Ir-for-Ta substitution in amorphous Ta4N5, arithmetic mean over sites / PBEsol on r2SCAN geometries (remark: not checked against measurements; a learned potential made the glass; some hops differ from the host atom's; only 2 sites gave a value; sites were chosen for an easy hop of the host's atom) / binding energy of the solute–V_Ta pair at neighbouring sites (positive = bound) -0.67 eV
hydroxylated β-Ga2O3(010) with 5.8 terminal and 5.8 bridging OH/nm², reaction OH* + EtOH → OEt* + H2O (surface group's replacement), 1.37 nm² supercell / rev-vdW-DF2//r2SCAN+rVV10 (remark: not checked against measurements) / ΔE_ads before reaction (negative if bound) -0.88 eV / E_rxn (separated products vs. separated reactants) -0.07 eV / reaction energy to the adsorbed product state, referenced to the separated reactants, before desorption -0.63 eV / energy needed to release the adsorbed product into the gas phase 0.56 eV